First-principles data

cuprite Cu2O, substitutional Zn impurity at the Cu site, in its lowest form at each charge by r2SCAN meta-GGA (remark: not checked against measurements) -> algebraically smallest eigenvalue of P_ij, the elastic dipole tensor, in the -1 charge state with E_F at the valence-band edge (positive if the crystal expands) 1.5 eV, intermediate principal value of the force dipole tensor (elastic dipole, positive for dilation of the crystal) in the -1 charge state, E_F at the valence band top 2.1 eV, largest principal elastic dipole component, q = -1, Fermi level referenced to and set at the VBM (positive sign for lattice dilation) 3.5 eV
monoclinic Ga2O3, substitutional Pd impurity at the Ga site, in its lowest form at each charge by DD-r²SCAN (remark: the supercell may bias an open shell's anisotropy; not checked against measurements) -> minimum principal component of the elastic dipole tensor for q = 0 (positive = expansive) 3.3 eV, median of the three elastic dipole tensor eigenvalues for the defect with charge 0 (positive when the crystal tends to expand) 4.4 eV, elastic dipole tensor, max. principal value (q = 0, > 0 for expansion) 9.6 eV
wurtzite ZnO (#186), substitutional Li impurity at the Zn site, in its lowest form at each charge by HSE06 hybrid DFT (remark: not checked against measurements) -> algebraically smallest eigenvalue of P_ij, the elastic dipole tensor, in the -1 charge state with E_F at the valence-band edge (positive if the crystal expands) -3.4 eV, intermediate principal value of the force dipole tensor (elastic dipole, positive for dilation of the crystal) in the -1 charge state, E_F at the valence band top -3.4 eV, largest principal elastic dipole component, q = -1, Fermi level referenced to and set at the VBM (positive sign for lattice dilation) -2.7 eV
rutile SnO2 (#136), substitutional Si impurity at the Sn site, in its lowest form at each charge by HSE06 hybrid DFT (remark: not checked against measurements) -> minimum principal component of the elastic dipole tensor for q = 0 (positive = expansive) -24.3 eV, median of the three elastic dipole tensor eigenvalues for the defect with charge 0 (positive when the crystal tends to expand) -17.5 eV, elastic dipole tensor, max. principal value (q = 0, > 0 for expansion) -15.7 eV
body-centered cubic Nb, substitutional Ag dopant complexed with a lattice vacancy, in the lowest form on its migration path by DFT (PBEsol) (remark: a rival form or path lies close; this method missed its lab check) -> lowest principal elastic dipole moment (positive sign: defect expands the lattice) -10.6 eV, intermediate principal elastic dipole component (sign convention: positive = expansive) -10.6 eV, largest eigenvalue of the defect force-dipole tensor (positive when the defect expands the lattice) -8.0 eV
rutile GeO2 (#136), substitutional Ag impurity at the Ge site, in its lowest form at each charge by r2SCAN meta-GGA (remark: the supercell may bias an open shell's anisotropy; not checked against measurements) -> minimum principal component of the elastic dipole tensor for q = 0 (positive = expansive) 8.7 eV, median of the three elastic dipole tensor eigenvalues for the defect with charge 0 (positive when the crystal tends to expand) 13.7 eV, elastic dipole tensor, max. principal value (q = 0, > 0 for expansion) 16.3 eV
cubic diamond (C), substitutional Si dopant complexed with the H interstitial, in its lowest form at each charge by HSE06 hybrid DFT -> algebraically smallest eigenvalue of P_ij, the elastic dipole tensor, in the +1 charge state with E_F at the valence-band edge (positive if the crystal expands) 30.9 eV, intermediate principal value of the force dipole tensor (elastic dipole, positive for dilation of the crystal) in the +1 charge state, E_F at the valence band top 31.5 eV, largest principal elastic dipole component, q = +1, Fermi level referenced to and set at the VBM (positive sign for lattice dilation) 49.4 eV
β-Si3N4 (#176), substitutional C impurity at the Si site complexed with a substitutional O impurity at the N site, in its lowest form at each charge by r2SCAN meta-GGA (remark: the supercell may bias an open shell's anisotropy; not checked against measurements) -> minimum principal component of the elastic dipole tensor for q = 0 (positive = expansive) -18.0 eV, median of the three elastic dipole tensor eigenvalues for the defect with charge 0 (positive when the crystal tends to expand) -12.3 eV, elastic dipole tensor, max. principal value (q = 0, > 0 for expansion) 3.3 eV
HfZrO4 (#7), substitutional Al impurity at the Hf site complexed with the H interstitial, an ordered alloy, in its lowest form at each charge by r2SCAN meta-GGA (remark: not checked against measurements) -> algebraically smallest eigenvalue of P_ij, the elastic dipole tensor, in the -2 charge state with E_F at the valence-band edge (positive if the crystal expands) -2.9 eV, intermediate principal value of the force dipole tensor (elastic dipole, positive for dilation of the crystal) in the -2 charge state, E_F at the valence band top -0.7 eV, largest principal elastic dipole component, q = -2, Fermi level referenced to and set at the VBM (positive sign for lattice dilation) 10.8 eV
hcp Ru (P63/mmc), Li on Ru's site by r2SCAN meta-GGA (remark: the same calculation in PBEsol missed its lab check) -> lowest principal elastic dipole moment (positive sign: defect expands the lattice) -3.3 eV, intermediate principal elastic dipole component (sign convention: positive = expansive) -3.3 eV, largest eigenvalue of the defect force-dipole tensor (positive when the defect expands the lattice) -1.0 eV
cubic BN, antisite B on the N sublattice, in its lowest form at each charge by DD-r²SCAN (remark: the spin is unsure; not checked against measurements) -> minimum principal component of the elastic dipole tensor for q = 0 (positive = expansive) 8.7 eV, median of the three elastic dipole tensor eigenvalues for the defect with charge 0 (positive when the crystal tends to expand) 9.8 eV, elastic dipole tensor, max. principal value (q = 0, > 0 for expansion) 16.6 eV
wurtzite GaN (#186), substitutional Sr impurity at the Ga site, in its lowest form at each charge by r2SCAN meta-GGA (remark: not checked against measurements) -> algebraically smallest eigenvalue of P_ij, the elastic dipole tensor, in the +1 charge state with E_F at the valence-band edge (positive if the crystal expands) 16.0 eV, intermediate principal value of the force dipole tensor (elastic dipole, positive for dilation of the crystal) in the +1 charge state, E_F at the valence band top 21.2 eV, largest principal elastic dipole component, q = +1, Fermi level referenced to and set at the VBM (positive sign for lattice dilation) 21.2 eV
bixbyite In2O3 (Ia-3), Si on In's site next to a vacancy of In, in the lowest form on its migration path by DFT (PBEsol) (remark: a rival form or path lies close; not checked against measurements) -> algebraically smallest eigenvalue of P_ij, the elastic dipole tensor, in the -2 charge state with E_F at the valence-band edge (positive if the crystal expands) -10.4 eV, intermediate principal value of the force dipole tensor (elastic dipole, positive for dilation of the crystal) in the -2 charge state, E_F at the valence band top -1.0 eV, largest principal elastic dipole component, q = -2, Fermi level referenced to and set at the VBM (positive sign for lattice dilation) 8.6 eV
monoclinic HfO2 (#14), substitutional Si impurity at the Hf site complexed with an O self-interstitial, in its lowest form at each charge by HSE06 hybrid DFT (remark: the supercell may bias an open shell's anisotropy; not checked against measurements) -> algebraically smallest eigenvalue of P_ij, the elastic dipole tensor, in the +1 charge state with E_F at the valence-band edge (positive if the crystal expands) -9.2 eV, intermediate principal value of the force dipole tensor (elastic dipole, positive for dilation of the crystal) in the +1 charge state, E_F at the valence band top -3.5 eV, largest principal elastic dipole component, q = +1, Fermi level referenced to and set at the VBM (positive sign for lattice dilation) 12.8 eV
InGaZnO4 (P2/m), interstitial Fe, with its cations ordered, in the lowest form on its migration path by HSE06 hybrid DFT (remark: the supercell may bias an open shell's anisotropy; not checked against measurements) -> algebraically smallest eigenvalue of P_ij, the elastic dipole tensor, in the +3 charge state with E_F at the valence-band edge (positive if the crystal expands) 7.9 eV, intermediate principal value of the force dipole tensor (elastic dipole, positive for dilation of the crystal) in the +3 charge state, E_F at the valence band top 16.6 eV, largest principal elastic dipole component, q = +3, Fermi level referenced to and set at the VBM (positive sign for lattice dilation) 40.4 eV
4H-SiC (P63mc), Ge on Si's site next to a vacancy of Si, in the lowest form on its migration path by HSE06 hybrid DFT (remark: a rival form or path lies close; the pair may not be bound; the supercell may bias an open shell's anisotropy; not checked against measurements) -> minimum principal component of the elastic dipole tensor for q = 0 (positive = expansive) -22.4 eV, median of the three elastic dipole tensor eigenvalues for the defect with charge 0 (positive when the crystal tends to expand) -10.3 eV, elastic dipole tensor, max. principal value (q = 0, > 0 for expansion) 5.5 eV